formula & system & method & remark & result \\
\hline
amorphous Si3N4 with 4.3 NH2 and 4.3 NH per nm² & reaction N-H* + Ru(C6H6)(chd) → N-Ru(C6H6)(chd·H)* (Ru(C6H6)(chd) = (benzene)(1,3-cyclohexadiene)ruthenium) at a full inhibitor layer of acetylacetone (enol) (bound by Hacac + NH2* → C5H7O2* + NH3; 3.4 per nm²), less one molecule per cell,, 1.16 nm² cell & rev-vdW-DF2//r2SCAN+rVV10 & not checked against measurements; a spectator ligand has slipped on or left its metal; an unconfirmed saddle; its edge-sharing tetrahedra may be unusually reactive; one patch of a glass that a learned potential made; the slab has a lower form & apparent activation energy relative to the separated reactants 2.06 eV; transition-state energy relative to the adsorbed state 2.61 eV; transition-state destabilization by the inhibitor (positive if raised), inhibited minus uninhibited surface at their respective best sites 1.11 eV \\
bare Ru(0001) & reaction CoCp(CO)2 → C7H4CoO2* + H* (by C-H scission; CoCp(CO)2 = dicarbonyl(cyclopentadienyl)cobalt) at a full inhibitor layer of (dimethylamino)trimethylsilane (bound by SiMe3(NMe2) → SiC5H14N* + ½ H2; 1.9 per nm²), 1.57 nm² cell & r2SCAN+rVV10 & not checked against measurements; the inhibitors move aside, over an unknown barrier; the top may be a constrained point on the way into the layer & apparent activation energy relative to the separated reactants 0.32 eV; transition-state destabilization by the inhibitor (positive if raised), inhibited minus uninhibited surface at their respective best sites 3.54 eV \\